Crystal; Space group; Theory; Remark; ΔE_mix vs. Pmm2 CdZn3Te4 and Pmm2 CdMg3Te4 [meV atom⁻¹]
Cd2MgZn5Te8; #8; SCAN; doubtful: it includes the strain energy of another functional's geometry; 5.183
CdMg2ZnTe4; #25; DFT (LDA); doubtful: it includes the strain energy of another functional's geometry; 9.140